| compound | symmetry | theory | result |
|---|---|---|---|
| Sc2Hf | Cm | r2SCAN | density of states at the Fermi energy 0.84 per eV per atom |
| GaV<sub>3</sub>O<sub>8</sub> | Cm | r2SCAN+U | effective density of states for holes at T = 300 K 8.5e+19 cm^-3; splitting between the top valence band and the next same-spin band 0.17 eV; absolute energy difference between the majority- and minority-spin VBMs 1.86 eV |
| Sr<sub>6</sub>PtSb<sub>2</sub> | P-62m | r2SCAN+rVV10 | NN Sr–Pt separation 3.19 Å; NN Sr–Sb separation 3.36 Å |
| Ba<sub>2</sub>SiSe<sub>2</sub>S<sub>2</sub> | P2<sub>1</sub>/m | r2SCAN+rVV10 | NN Si–S separation 2.12 Å; NN Si–Se separation 2.26 Å; NN Ba–S separation 3.07 Å |